Compound; Symmetry; Case; Theory; Remark; Result
SnFe₄Hf₃; R3̄m, #166; -; hybrid DFT (HSE06); -; formation energy 0.13 eV atom⁻¹
C₁₄H₁₀; P2₁, #4; at p = 2 GPa; rVV10; doubtful: the cell isn't fully relaxed; lowest zone-centre optic mode frequency (negative when imaginary) 45.38 cm-1